Simulation summary

formula & space group & case & theory & remark & mean atomic volume [Å³/atom] \\
\hline
trigonal VHf$_{3}$P$_{4}$ & P3m1 & - & HSE06 hybrid DFT & doubtful & 17.4 \\
hexagonal In$_{2}$PdIrMg$_{4}$ & P-6m2 & - & SG4 & - & 19.3 \\
tetragonal AuIn$_{3}$P$_{4}$ & I-42m & - & r²SCAN+SOC & - & 24.5 \\
orthorhombic TaMg$_{3}$N$_{3}$ & Cmcm & - & r2SCAN meta-GGA & - & 13.1 \\
tetragonal In$_{2}$CoAgAu$_{2}$ & P-4m2 & - & PET-OMat-S (machine-learned potential) & not the ground state & 21.4 \\
orthorhombic Lu$_{2}$S$_{2}$Se & Immm & - & PET-MAD-S 1.6 (machine-learned potential) & - & 25.5 \\
tetragonal CaSrSb & I4/mmm & at 6 GPa & r2SCAN meta-GGA & - & 30.3 \\
orthorhombic Pb$_{3}$S$_{2}$Se & Immm & - & PET-MAD-S 1.6 (machine-learned potential) & - & 27.7 \\